Relaxed structures from a DFT study of a free-standing (100) film of 6 cation layers cut from antipolar orthorhombic (Pbca) Hf0.5Zr0.5O2; indexed on a 10.0 × 5.2 × 5.1 Å cell, Hf and Zr in alternate planes, with 2 HF taken up on each face per 27 Å² cell

They can include metastable forms, forms that only their symmetry keeps from distorting, and reference structures, such as a clean host or a free molecule. Many lattices were held, and may come from another functional. Learned potentials proposed many of the starting structures, and made any amorphous part.

A film (4 F, 4 H, 6 Hf, 24 O and 6 Zr atoms), relaxed in r2SCAN+rVV10:
44
Lattice="5.0634 0 0 0 5.2385 0 0 0 29.8" pbc="T T F"
F 4.247 2.003 6.996
H 1.58 2.828 7.027
H 4.137 5.038 7.039
F 1.718 0.623 7.051
O 1.841 3.23 7.865
O 4.391 4.628 7.876
Zr 3.786 2.749 8.721
Hf 1.248 5.063 8.748
O 2.556 1.22 9.669
O 0.041 1.359 9.666
O 0.01 3.859 10.105
O 2.528 3.954 10.108
Hf 1.305 2.428 11.04
Zr 3.834 0.148 11.05
O 0.677 0.658 12.002
O 3.195 1.97 11.976
O 0.67 3.279 12.782
O 3.189 4.589 12.812
Zr 3.828 2.776 13.738
Hf 1.298 5.04 13.747
O 0.005 1.23 14.672
O 2.518 1.349 14.67
O 2.544 3.85 15.127
O 0.031 3.969 15.129
Zr 3.785 0.157 16.061
Hf 1.251 2.421 16.052
O 1.879 0.661 17.017
O 4.423 1.972 16.987
O 1.872 3.279 17.797
O 4.417 4.592 17.824
Zr 3.779 2.77 18.749
Hf 1.244 5.05 18.759
O 2.539 1.243 19.695
O 0.021 1.337 19.691
O 5.056 3.842 20.13
O 2.508 3.982 20.133
Zr 3.826 0.133 21.078
Hf 1.301 2.447 21.052
O 0.708 0.614 21.934
O 3.222 2.013 21.923
F 0.835 3.246 22.749
H 0.968 0.212 22.773
H 3.474 2.421 22.761
F 3.368 4.627 22.804
